DFT results

crystal, system, method, remark, result
Pca2₁ Hf0.5Zr0.5O2, "(001) film, in-plane biaxial strain +3%, a single quasi-random Hf16Zr16O64 configuration", DFT-r2SCAN, not checked against measurements, computed band gap 4.62 eV
the 180° domain wall on (010) in polar orthorhombic (Pca21) Hf0.5Zr0.5O2, "with the tetragonal pattern reversed and the polar layers shifted by half a cell, cations ordered in planes that alternate along c, at -2% biaxial strain across the polar axis", HSE06 on r²SCAN+rVV10 geometries, not checked against measurements, "computed band gap (of a single domain, on the supercell's k-mesh) 5.64 eV; computed band gap (with the walls, on the supercell's k-mesh) 4.96 eV; valence band maximum referenced to the monodomain VBM 0.51 eV; CBO relative to a single domain -0.18 eV"
wurtzite AlN co-doped with Si on 8.33% of cation sites and C on 8.33% of anion sites, "zero stress, one Al44Si4C4N44 special quasirandom structure (SQS)", DFT-HSE06, this method missed its lab check, computed band gap (counting any defect levels) 4.92 eV
wurtzite-type ZnO with magnesium substituted on 4.17% of the cation sites, "zero stress, one Zn46Mg2O48 special quasirandom structure (SQS)", HSE06 on r²SCAN+rVV10 geometries, this method missed its lab check, computed band gap (counting any defect levels) 2.66 eV
"vacancy-compensated Ba-doped Pca2₁ ZrO2, Ba on 3.12% of cation sites and vacancies on 1.56% of O sites", "(111) film with εxx = εyy = +3% in the film plane, one Zr31BaO63 SQS supercell, homogeneous reversal via space group Pbcm, O atoms traversing the cation planes", HSE06 on r²SCAN+rVV10 geometries, -, computed band gap (at the transition state) 4.91 eV
rutile-phase TiO2 with 1 substitutional Si on the Ti sublattice per 8-formula-unit supercell, "(110) film coherently strained to IrO2, space group Cm", DFT (LDA), not checked against measurements; for one orientation of the dopants, computed band gap 2.11 eV
layered h-Al0.67Sc0.33N (constrained flat) doped with 4.17 cat.% Ti and with C on 4.17% of the anion sites, "zero stress, one Al30Sc16Ti2C2N46 special quasirandom structure (SQS)", HSE06 on r²SCAN+rVV10 geometries, this method missed its lab check, computed band gap (counting any defect levels) 2.20 eV
monoclinic (P21/c) HfO2 with Sn on 3.12% of the cation sites and uncompensated vacancies on 1.56% of the O sites, "stress-free, one quasi-random Hf31SnO63 cell", HSE06 on r²SCAN+rVV10 geometries, not checked against measurements, computed band gap (counting any defect levels) 3.75 eV
Pca2₁ ZrO2, "(001)-oriented film, -3% biaxial strain", G0W0@r²SCAN on r²SCAN+rVV10 geometries, not checked against measurements, computed band gap 5.71 eV
180° ferroelectric domain wall parallel to (010) in the polar orthorhombic (Pca2_1) phase of HfO2, "same tetragonal pattern in both domains, half-unit-cell polar-layer offset, +3% strain along a and 0% along b, both perpendicular to the polarization", r²SCAN+rVV10, not checked against measurements, "computed band gap (of a single domain, on the supercell's k-mesh) 4.99 eV; computed band gap (with the walls, on the supercell's k-mesh) 4.92 eV; valence band maximum referenced to the monodomain VBM 0.09 eV; CBO relative to a single domain 0.02 eV"
monoclinic P21/c ZrO2 doped with 6.25% Ti on the cation sites, "in-plane lattice fixed to the polar phase's (111) plane at +2% biaxial strain, most stable orientation of this phase, one Zr30Ti2O64 special quasirandom structure", HSE06 on r²SCAN+rVV10 geometries, not checked against measurements, computed band gap (counting any defect levels) 4.86 eV
rutile cell of 8 TiO2 formula units in which 2 Al and 2 Ta occupy Ti sites, "lowest arrangement found, stress-free, space group Imma", HSE06 on r²SCAN+rVV10 geometries, not checked against measurements, computed band gap 3.68 eV
monoclinic P21/c Hf0.5Zr0.5O2 doped with 6.25% Ce on the cation sites, "in-plane lattice fixed to the polar phase's (001) plane at -2% biaxial strain, most stable orientation of this phase, one Hf15Zr15Ce2O64 special quasirandom structure", HSE06 on r²SCAN+rVV10 geometries, not checked against measurements, computed band gap (counting any defect levels) 4.32 eV
layered hexagonal (held flat) Al0.75Sc0.25N with Y on 8.33% of the cation sites, "clamped to the wurtzite phase's (0001) plane at 0% biaxial strain, one quasi-random Al32Sc12Y4N48 cell", DFT-PBEsol, the same calculation in HSE06 missed its lab check, computed band gap (counting any defect levels) 1.39 eV
w-Al0.75Sc0.25N with 6.25% Si and 2.08% compensating vacancies on the cation sublattice, "(0001) film, in-plane biaxial strain +3%, a single quasi-random Al32Sc12Si3N48 configuration", DFT-PBEsol, the same calculation in HSE06 missed its lab check, computed band gap (counting any defect levels) 2.54 eV
"polar orthorhombic (Pca21) HfO2 with Zr on 75% of the cation sites, with the dopants filling adjacent cation planes in turn, normal to the polar phase's b axis", "stress-free, Zr24Hf8O64 cell, uniform polarization reversal through the tetragonal structure", HSE06 on r²SCAN+rVV10 geometries, -, computed band gap (at the transition state) 5.90 eV
HfO2:Mg (3.12 cat%) in the monoclinic P21/c phase with compensating V_O on 1.56% of sites, "in-plane lattice fixed to the polar phase's (111) plane at -3% biaxial strain, most stable orientation of this phase, one Hf31MgO63 special quasirandom structure", HSE06 on r²SCAN+rVV10 geometries, not checked against measurements; the monoclinic phase is strongly distorted, computed band gap (counting any defect levels) 5.71 eV
zinc blende GaN doped with 8.33% Sb on the cation sites, "zero stress, one Ga44Sb4N48 special quasirandom structure (SQS)", HSE06 on r²SCAN+rVV10 geometries, this method missed its lab check, computed band gap (counting any defect levels) 0.89 eV
"HfO2 in the tetragonal P42/nmc structure with Lu replacing 18.8% of the cations, charge-balanced by vacancies on 4.69% of the O sites", "zero stress, one Hf26Lu6O61 special quasirandom structure (SQS)", r²SCAN+rVV10, "not checked against measurements; the tetragonal cell is distorted, and is tetragonal only on average; nearer to cubic than to tetragonal", computed band gap (counting any defect levels) 4.60 eV
"antipolar orthorhombic (Pbca) HfO2 with Al on 6.25% of the cation sites and compensating vacancies on 1.56% of the O sites, with the dopants filling adjacent cation planes in turn, normal to the polar phase's b axis", "stress-free, Hf30Al2O63 cell", HSE06 on r²SCAN+rVV10 geometries, not checked against measurements, computed band gap (counting any defect levels) 5.39 eV
GaSe-type AlS monolayer on a polar α-In2Se3 monolayer, "2×2 on √3×√3 cells, rotated by 30°, the polar layer strained to fit, the polar layer's dipole towards GaSe-type AlS, which lies on its fourfold side", rev-vdW-DF2 with spin-orbit coupling, not checked against measurements, computed band gap 0.74 eV
"HfO2 in the tetragonal P42/nmc structure with Y replacing 6.25% of the cations, charge-balanced by vacancies on 1.56% of the O sites", "in-plane lattice fixed to the polar phase's (111) plane at -1% biaxial strain, most stable orientation of this phase, one Hf30Y2O63 special quasirandom structure", DFT-r2SCAN, "not checked against measurements; the tetragonal cell is distorted, and is tetragonal only on average", computed band gap (counting any defect levels) 5.01 eV
antipolar orthorhombic (Pbca) ZrO2 with Er on 6.25% of the cation sites and compensating vacancies on 1.56% of the O sites, "stress-free, one quasi-random Zr30Er2O63 cell", DFT-r2SCAN, not checked against measurements; 4f levels left out, computed band gap (counting any defect levels) 3.89 eV
the 180° domain wall on (100) in tetragonal KNbO3, at -2% biaxial strain across the polar axis, HSE06 on r²SCAN+rVV10 geometries, not checked against measurements, "computed band gap (of a single domain, on the supercell's k-mesh) 3.07 eV; computed band gap (with the walls, on the supercell's k-mesh) 3.06 eV; valence band maximum referenced to the monodomain VBM 0.00 eV; CBO relative to a single domain -0.01 eV"